First-principles data

rVV10 gives trigonal ordered W<sub>0.5</sub>Mo<sub>0.5</sub>S<sub>0.5</sub>Te<sub>1.5</sub> (P3m1) (uniaxial strain ε = +2.4% along [1-100]) an average volume per atom of 24.7 Å³ per atom.
DFT (PBE) gives WC-type niobium nitride (uniaxial strain ε = +1% along [0001]) (remark: without LO-TO splitting) a top zone-centre optical mode of 506 cm⁻¹.
DFT (PBEsol) gives Mn3Ir (P63/mmc) (-0.8% biaxial strain in the (11-20) plane) a theoretical band gap of 0.00 eV. Experimentally, unstrained Mn3Ir (L12 (AuCu3 type), Pm-3m) has a band gap of 0 eV (metallic, no gap).
EAM (force field) predicts that tetragonal Fe<sub>2</sub>Co<sub>5</sub> (I4/mmm) has an isotropic shear modulus μ (Hill approximation) of 49.56 GPa, a Hill-averaged Young's modulus of 134.5 GPa, an elastic constant C<sub>11</sub> of 261.0 GPa, an elastic constant C<sub>12</sub> of 65.49 GPa, an elastic constant C<sub>13</sub> of 145.7 GPa and an elastic constant C<sub>33</sub> of 178.4 GPa.